Calculations on ScLuO₃ in P3̄m1, trigonal with DFT (PBEsol) yield a compression modulus of 176 GPa.
Calculations on PbGeSiO₆ in P2, monoclinic with DFT (PBE) yield an electron band mass of 0.69 m_0.
With MACE-MPA-0 (machine-learned potential), we obtain for In6AlAs7 in Cm (+1.6% uniaxial strain along [100], other dimensions held) an energy relative to the unstrained structure of 1.721 meV per atom and a σ (uniaxial, tension positive) of 1.182 GPa.
Calculations on layered perovskite Sr₂MoO₄ (under biaxial strain of -3% in the (001) plane) with DFT (PBEsol) yield a length of lattice vector a of 3.762 Å, a cell parameter along the c axis of 13.11 Å, a volumetric mass density of 5.999 g/cc, an average nearest-neighbor distance of 2.114 Å, a minimum first-shell coordination distance d_min of Mo of 1.881 Å and a maximum first-shell Mo–neighbour separation r_max of 2.137 Å. Experiment gives unstrained Sr2MoO4 (K2MgF4 type, I4/mmm) a = 3.92, c = 12.84 Å.
With DFT (PBE), we obtain for CdInAlO4 in Imma (+2.4% biaxial strain in the (001) plane) an atomic volume of 12.8 Å3/atom.
Calculations on TaNbAs2 in Imm2 (+0.5% biaxial strain in the (001) plane) with DFT (r2SCAN) yield a maximum first-shell Nb–neighbour separation r_max of 2.633 Å and a lattice strain Δd/d_0 of the (001) planes of -0.464 %.
Calculations on NdRh₃C in Pm3̄m, cubic (biaxially strained by +1.5% in the (001) plane, cell otherwise fixed) with DFT (PBEsol) yield an energy relative to the unstrained structure of 9.010 meV per atom and a half-trace of the in-plane stress tensor (compression negative) of 6.536 GPa.
With DFT (PBE), we obtain for TaMnCoAl in F4̄3m, cubic (ε_[110] = +1.5%, uniaxial) a volumetric mass density of 10.07 g/cc, an average nearest-neighbor distance of 2.566 Å, a minimum first-shell coordination distance d_min of Co of 2.564 Å, a maximum first-shell Co–neighbour separation r_max of 2.601 Å and an average Poisson strain of -0.364 %.
With RPBE, we obtain for Sn₃Ge₂SiN₈ in Pm, monoclinic (ε_[100] = -0.75%, uniaxial) (remark: doubtful) a hole effective mass m_h* harmonically averaged over directions of 1.793 m_0.
With HSE06@PBE, we obtain for SnZnO₂ in P4/nmm, tetragonal a theoretical band gap of 1.89 eV.
With revPBE, we obtain for Ru₂CoNi in R3̄m, rhombohedral (under biaxial strain of -1.2% in the (112̄0) plane) a magnetic moment of 0.24 μ_B/atom.
With GLLB-SC, we obtain for SnSi₄C₅ in P3m1, trigonal (under biaxial strain of +1.6% in the (0001) plane) a theoretical band gap of 1.68 eV.
Calculations on InGaAsBi in Pmm2, orthorhombic with DFT (PBE) yield an enthalpy of formation of -0.08 eV per atom.
Calculations on Fe₃Ga₃N₄Cl₄ in Imm2, orthorhombic (under biaxial strain of +2.4% in the (001) plane) with DFT (PBEsol) yield a N(E) within ~0.4 eV of E_F of 0.468 states/eV per atom, a spin polarization near the Fermi level of -18.39 %, a highest spin magnetic moment among all atomic sites of 3.391 Bohr magnetons, an energy relative to the unstrained structure of 7.095 meV per atom and a half-trace of the in-plane stress tensor (compression negative) of 3.221 GPa.
With DFT (PBEsol), we obtain for Li₄C₂PN₃ in Amm2, orthorhombic (ε_[001] = +1.2%, uniaxial) an atomic volume of 14.4 Å3/atom.
With MACE-MPA-0 (machine-learned potential), we obtain for MgLaAlO₄ in I4mm, tetragonal an enthalpy of formation of -2.57 eV per atom.
With DFT (PBE), we obtain for AgAuHgSiSe4 in I-4 (remark: doubtful: it includes the strain energy of another functional's geometry) an enthalpy of formation of -0.17 eV per atom.
Calculations on WReSe₂Te₂ in P6̄m2, hexagonal with rev-vdW-DF2 yield a N(E) within ~0.2 eV of E_F of 0.478 states/eV per atom.
Calculations on InSbNP in P3m1, trigonal (under biaxial strain of -1% in the (0001) plane) with PBE+D4 yield a theoretical band gap of 0.29 eV.
With PBE+D3(BJ), we obtain for 2H-tungsten(IV) selenide (under biaxial strain of +2.4% in the (0001) plane) (remark: doubtful) a mean high-frequency relative permittivity of 13.35 and an isotropically averaged refractive index n(λ → ∞) of 3.653. In the lab, unstrained WSe2 (P63/mmc) shows a refractive index of 4.5.
With PBE0@PBE, we obtain for a sheet of Bi₂Te₂Se (isotropic in-plane strain of +2.4%) an IP of 6.20 eV.
With PBE0@PBE, we obtain for β-trigermanium tetranitride in P6₃/m, hexagonal a theoretical band gap of 4.37 eV.
With GW (G₀W₀@PBE), we obtain for InBN₂ in R3m, rhombohedral a theoretical band gap of 1.65 eV.
Calculations on WAg in Cmmm, orthorhombic with DFT (PBE) yield an enthalpy of formation of 0.66 eV per atom.